Formula  Symmetry  Method  Energy of mixing from PbS2 and PbSe2 in the Fd-3m structure [meV/atom]
Pb4Se5S3  Cm  DFT-HSE06  1.631